Computed values

- dielectric stack of HfO₂ on nitrided SiO₂ on the (001) surface of silicon, mean line of the regular Si atoms inside the amorphous SiO2 on the channel's lower face in a stack: r2SCAN ΔSCF on HSE06 geometries (remark: one small model of the interface; includes this model's interface dipole) core-level Si 2p binding energy (from the valence band maximum of Si, calibrated to one measured line) 103.12 eV